DFT results

Crystal & Space group & Case & Method & Remark & Result \\
\hline
Cu$_3$Ag$_2$Pd$_6$ & R-3m & Cd substitutional on Pd (next to 3 Ag and 9 Pd), 16.7% Cd doping & r2SCAN meta-GGA & doubtful & c-axis lattice parameter 72.32 Å \\
CoTaSi & F-43m & Mo substitutional on Ta, 1/8 substitution & HSE06 hybrid DFT & - & calculated maximum bandgap in the neighbourhood of the Fermi energy 1.516 eV; calculated energy gap between occupied and unoccupied states 0.000 eV \\